Computed values

cubic GeS (space group Fm-3m) was studied in LDA, where its bulk elastic modulus equals 78 GPa. In the lab, GeS (alpha-SnS type, Pnma) shows a bulk modulus of 40.7 GPa.

Pd2PtNi5 (space group P4/mmm) was studied in SevenNet-l3i5 (machine-learned potential), where its bulk elastic modulus equals 186 GPa.

Within GFN1-xTB (tight binding), wurtzite InP is found to have a bulk elastic modulus of 68 GPa. Experimentally, InP (cubic, F-43m) has a bulk modulus of 71 GPa.

Within GGA-PBEsol, Cd5BeS3Se3 (space group P3m1) is found to have a bulk elastic modulus of 59 GPa.

ordered CdSe0.5Te0.5 (space group P-4m2) was studied in SevenNet-0 (machine-learned potential), where its bulk elastic modulus equals 36 GPa.

HfNbC2 (space group P4/mmm) (in the unit cell of TaNbC2) was studied in GGA-PBE, where its bulk elastic modulus equals 341 GPa.

Within PET-OMat-S+D3(BJ) (machine-learned potential), BaCaZr2O6 (space group P4/mmm) is found to have a bulk elastic modulus of 157 GPa.

Hg2CdTe3 (space group P3m1) was studied in MACE-MPA-0 (machine-learned potential), where its bulk elastic modulus equals 36 GPa.